Computed values

| crystal | space group | system | functional | lowest zone-center optical phonon frequency (negative if imaginary) [cm-1] |
|---|---|---|---|---|
| Cd₄SnSiO₈ | F-43m, no. 216 | - | SevenNet-l3i5 (machine-learned potential) | 50.23 |
| ordered InP₀.₇₅As₀.₂₅ | P-4m2, no. 115 | - | AM05 | 51.32 |
| Li₃Ag | Fm-3m, no. 225 | +2.4% isotropic strain within the (001) plane | r2SCAN | 162.0 |
| Ga3B2P3Sb2 | R3m | - | PET-OMAD-S (machine-learned potential) | 34.55 |